Simulation summary

Compound & Symmetry & Functional & Volume [Å³ per atom] \\
\hline
Zr3Cu3SiGe2 & P-62m & PET-OMat-S (machine-learned potential) & 16 \\
Ca2Pt3Si & R-3m & hybrid DFT (HSE06) & 18 \\
CsRb2InCl6 & R3 & B3PW91 & 38 \\
Pt3Al & P-6m2 & SCAN & 15 \\